First-principles data

According to DFT (r2SCAN), FePt2Al4 in R-3m has an electric field gradient (EFG) V_zz at platinum nuclei of 5.49 ×10²¹ V/m² and a Pt-site field-gradient asymmetry parameter of 0.32.
According to DFT (r2SCAN), InAu2Sb in P-6m2 has an electric field gradient (EFG) V_zz at gold nuclei of -12.6 ×10²¹ V/m², an Au-site field-gradient asymmetry parameter of 0.00, an Au quadrupolar coupling constant C_Q (absolute value) of 167 MHz and an Au NQR frequency ν_NQR (highest line) of 83.6 MHz.
At the r2SCAN+rVV10 level, C16H14AuI3N2S4 in P21/m shows an electric field gradient (EFG) V_zz at gold nuclei of -48.5 ×10²¹ V/m² and an Au-site field-gradient asymmetry parameter of 0.46.
According to DFT (r2SCAN), Au2Y in I4/mmm has an electric field gradient (EFG) V_zz at gold nuclei of -11.4 ×10²¹ V/m², an Au-site field-gradient asymmetry parameter of 0.00, an Au quadrupolar coupling constant C_Q (absolute value) of 151 MHz and an Au NQR frequency ν_NQR (highest line) of 75.4 MHz.
At the DFT (r2SCAN) level, K3Na2HgF9 in P-3m1 shows an electric field gradient (EFG) V_zz at mercury nuclei of -3.75 ×10²¹ V/m² and a Hg-site field-gradient asymmetry parameter of 0.00.
At the DFT (r2SCAN) level, Sn2AuMg8 in Immm shows an electric field gradient (EFG) V_zz at gold nuclei of -9.02 ×10²¹ V/m², an Au-site field-gradient asymmetry parameter of 0.52, an Au quadrupolar coupling constant C_Q (absolute value) of 119 MHz and an Au NQR frequency ν_NQR (highest line) of 62.3 MHz.
At the DFT (r2SCAN) level, Zn2Mg3Ba4 in C2/m shows an electric field gradient (EFG) V_zz at zinc nuclei of 1.36 ×10²¹ V/m², a Zn-site field-gradient asymmetry parameter of 0.35, a Zn quadrupolar coupling constant C_Q (absolute value) of 4.03 MHz and a Zn NQR frequency ν_NQR (highest line) of 1.18 MHz.
According to r2SCAN+rVV10, Au2AcRbSb2 in P-3m1 has an electric field gradient (EFG) V_zz at gold nuclei of 40.0 ×10²¹ V/m², an Au-site field-gradient asymmetry parameter of 0.00, an Au quadrupolar coupling constant C_Q (absolute value) of 530 MHz and an Au NQR frequency ν_NQR (highest line) of 265 MHz.